First-principles data

r2SCAN gives Pd5Pt4 (I4/mmm) a partial DOS of Pd 4d states at EF per eV and Pd atom of 1.39 and a partial DOS of Pt 5d states at EF per eV and Pt atom of 1.23. HSE06 predicts that Li2GeMoN4 (I-4) has a theoretical Eg (direct) of 2.88 eV and a theoretical Eg (with SOC) of 2.75 eV.